## 4H-silicon carbide, complex of B on the C site and a Si-site vacancy, on the hexagonal site of Si and the quasi-cubic site of C, magnetic moment 1 μB at charge 0 and 2 μB at charge -1, metastable configuration at charge 0
HISS results
remark: the same atoms are lower as another defect; may be a broken-symmetry spin state; such values missed their lab check
PL band width W(0 K) for electron capture by the 0 state: 0.33 eV
luminescence band width at 0 K for capture of a hole by the defect with charge -1: 0.34 eV

## monoclinic hafnium oxide (P21/c, no. 14), complex of Nb on the Hf site and interstitial H, total magnetization (μB): 0 for q = +2, 1 for q = +1, metastable minimum for q = +1
HSE06 hybrid DFT results
remark: the pair isn't bound at some charges; such values missed their lab check
PL band width W(0 K) for electron capture by the +2 state: 0.57 eV

## gallium nitride, complex of interstitial H and a native N interstitial, total magnetic moment 0 μB for q = +2 and 1 μB for q = +1
HSE06 hybrid DFT results
remark: the pair isn't bound at some charges; such values missed their lab check
PL band width W(0 K) for electron capture by the +2 state: 0.51 eV

## HZO (Pc, no. 7), complex of W on the Hf site and interstitial H, total magnetization (μB): 1 for q = -2, 0 for q = -3, metastable minimum for q = -3
r2SCAN meta-GGA results
remark: the host also self-traps holes; such values missed their lab check
luminescence band width at 0 K for capture of a hole by the defect with charge -3: 0.44 eV